DFT results

## ScCoPdIn in F-43m, cubic
HSE06 results
E_f: -0.78 eV atom⁻¹

## Zr6AuP2 in P-62m, hexagonal
PET-OMat-S (machine-learned potential) results
E_f: -0.77 eV atom⁻¹

## Lu2FeZnO6 in R-3, rhombohedral
HSE06 results
E_f: -2.42 eV atom⁻¹

## CdZrN2 in R-3m, rhombohedral
MACE-MPA-0 (machine-learned potential) results
E_f: -0.71 eV atom⁻¹

## SrAuSi3 in I4mm, tetragonal
LDA results
E_f: -0.47 eV atom⁻¹

## Pb2GeSeTe2 in Imm2, orthorhombic
PET-OMat-S (machine-learned potential) results
E_f: -0.32 eV atom⁻¹

## manganese disulphide in P-3m1, trigonal
LAK results
remark: doubtful: it includes the strain energy of another functional's geometry
E_f: -0.76 eV atom⁻¹
experiment: MnS2 (Pa-3): formation enthalpy = -223.9 kJ/mol, or -0.7735 eV/atom (298 K)

## K4SiCN4 in C2/m, monoclinic
PBEsol results
E_f: -0.30 eV atom⁻¹